Computed values

Crystal, Symmetry, Theory, E_form [eV atom⁻¹], lab value
triclinic ordered Ga2Te1.5Se1.5, "P1, #1", r²SCAN+rVV10, -0.53, -
Pt5HgZn4, P4/mmm, DFT-r2SCAN, -0.51, -
LiLa3Y3Al3Se14, P3, r²SCAN+rVV10, -1.83, -
monoclinic Ag3 Li1 O6 Si2, "Pc, #7", r²SCAN+rVV10, -1.85, -
orthorhombic lithium metasilicate (Li2SiO3), "Cmc21, #36", DFT-r2SCAN, -2.73, "formation enthalpy = -1649.5 kJ/mol (orthorhombic, 298.15 K)"
trigonal Ru5 Sb1 Ti5, "P3m1, #156", r²SCAN+rVV10, -0.71, -
orthorhombic B1 H3 Pd4, "Pbam, #55", DFT-r2SCAN, -0.08, -
tetragonal Ca1 Dy1 Ni3 O1 P3, "P4/nmm, #129", DFT-r2SCAN, -1.46, -
CsYCd2Te4, C2/m, r²SCAN+rVV10, -1.06, -
monoclinic Hf3 O8 Sr2, "C2/m, #12", r²SCAN0, -3.66, -
rhombohedral Al1 Be1 N1 O1, "R3m, #160", DFT-HSE06, -2.00, -
monoclinic Ca1 K1 Na1 S4 Si1, "P2, #3", DFT-HSE06, -1.42, -